Calculated properties

Calculations on Fe$_6$Pd (space group Cmmm) with r²SCAN yield a crystal density of 8.47 g cm⁻³, an energy above the convex hull of competing phases of 8 meV atom⁻¹, a crystal binding energy relative to isolated atoms of 4.62 eV atom⁻¹ and an electronic DOS g(E$_F$) of 0.44 per eV per atom.
With r²SCAN+rVV10, we obtain for K$_3$TiTe$_3$ (space group Cmce) a crystal density of 3.40 g cm⁻³, an energy above the convex hull of competing phases of 6 meV atom⁻¹ and a crystal binding energy relative to isolated atoms of 3.29 eV atom⁻¹.